Crystal; Space group; Theory; Remark; D_calc [g/cc]; measured
SmN; Fm-3m, no. 225; r2SCAN; 4f levels left out; 8.46; density = 8.495 g/cm³ (NaCl type)
Sm4O4Se3; Amm2, no. 38; r2SCAN; 4f levels left out; 7.09; Sm4O4Se3 (phase not stated): density = 7.22 g/cm³ (X-ray density)